DFT results

crystal  space group  theory  Voigt–Reuss–Hill shear modulus [GPa]  polycrystalline Young's modulus (Hill) [GPa]  stiffness matrix element C11 [GPa]  stiffness matrix element C12 [GPa]  stiffness matrix element C13 [GPa]  stiffness matrix element C33 [GPa]
RbScC2O6  R-3  SevenNet-0 (machine-learned potential)  20.48  52.84  124.2  35.34  28.00  32.68